First-principles data

## Fe8B3C in P422
HSE results
net moment: 1.8 μB per atom

## ScN in P$\bar{6}$m2
PET-OMat-S (machine-learned potential) results
lowest optical phonon at the zone centre (negative if imaginary): -122.3 cm⁻¹